Computed values

Compound, System, Theory, Remark, Energy of the heaped or upright form relative to the flat-lying form [eV]
adsorbed bismuth cluster of 4 atoms on clean GaN(10-10), adsorbed without reacting with the surface, DFT (PBEsol), the same calculation in r2SCAN+rVV10 missed its lab check, 0.82
a 4-atom Ta cluster on β-Si3N4(10-10) with 4.5 NH2 and 4.5 NH per nm², unreacted with the surface, rev-vdW-DF2, the same calculation in r2SCAN+rVV10 missed its lab check; may include a change of the surface itself; rests on an intact structure that is metastable against reacting with the surface; the flat form isn't level, -1.35
a 3-atom Ru cluster on α-cristobalite SiO2(101) with 4.9 Cl per nm², unreacted with the surface, r2SCAN+rVV10, this method missed its lab check; rests on an intact structure that is metastable against reacting with the surface, 0.01
adsorbed bismuth cluster of 6 atoms on clean ZrN(100), adsorbed without reacting with the surface, RPBE, the same calculation in r2SCAN+rVV10 missed its lab check; the program warned about an electronic state; the flat form isn't level, -0.28
"Fe_6 on hydroxylated monoclinic HfO2(-111), terminal OH density 2.3 nm⁻², bridging OH density 2.3 nm⁻²", adsorbed without reacting with the surface, rev-vdW-DF2, the same calculation in r2SCAN+rVV10 missed its lab check; rests on an intact structure that is metastable against reacting with the surface; the flat form isn't level, -1.65
Au_4 on clean rutile TiO2(110), adsorbed without reacting with the surface, rev-vdW-DF2, the same calculation in r2SCAN+rVV10 missed its lab check; depends on the slab's thickness, 0.39
a 5-atom Nb cluster on Rh(111), unreacted with the surface, r2SCAN+rVV10, this method missed its lab check; the program warned about an electronic state; the slab's magnetism may be an artefact, 1.29
Zn_6 cluster on the clean Ta-terminated θ-TaN(0001) surface, adsorbed without reacting with the surface, r2SCAN+rVV10, "this method missed its lab check; a larger cell may hold a lower, longer shape; the program warned about an electronic state; the slab's magnetism may be an artefact", 0.47